First-principles data

low-density amorphous InGaZnO4 (5.24 g/cm³), O atom (neighbours Zn at 1.98 Å (which has 4 O), Zn at 2.00 Å (5 O), In at 2.07 Å (5 O), In at 2.29 Å (4 O); 2.69 Å from the defect) at interstitial H (charge -1; as H on metal; nearest metals In at 1.8 Å, In at 2.9 Å, Zn at 3.3 Å, In at 3.4 Å and Zn at 3.5 Å) by LAK on r2SCAN geometries (remark: such values missed their lab check; a learned potential made the glass; usually not the lowest form at this charge; the sign means little, as η is near 1) → C_Q (e²qQ/h) of ¹⁷O 2.30 MHz, EFG asymmetry parameter η 0.99